Simulation summary

| Compound | Symmetry | Case | Method | Result |
|---|---|---|---|---|
| aluminum antimonide | F-43m, no. 216 | recoiling Sb atom, [1 0.08 0.09] recoil in a 144-atom cell at 0 K, 4-fold Al coordination, launched 55° from the vector to a bonded neighbour, initial line of flight passing 1.6 Å from the Al atom 4.9 Å ahead | r²SCAN molecular dynamics | peak kinetic energy of any non-PKA atom (6.91 eV recoil) 0.7 eV; peak kinetic energy of any non-PKA atom (8.29 eV recoil) 0.8 eV; peak kinetic energy of any non-PKA atom (9.95 eV recoil) 1.2 eV; peak kinetic energy of any non-PKA atom (11.9 eV recoil) 1.6 eV; peak kinetic energy of any non-PKA atom (13.1 eV recoil) 0.9 eV; peak kinetic energy of any non-PKA atom (14.3 eV recoil) 0.9 eV |
| MgO | Fm-3m | recoiling O atom, bonded to 6 Mg, 184-atom cell at 0 K, kicked along [0.63 1 -0.58], 40° from pointing at a bonded neighbour, on a line that passes 0.9 Å from the Mg atom 3.5 Å ahead | r²SCAN molecular dynamics | peak kinetic energy of any non-PKA atom (88.7 eV recoil) 33.2 eV |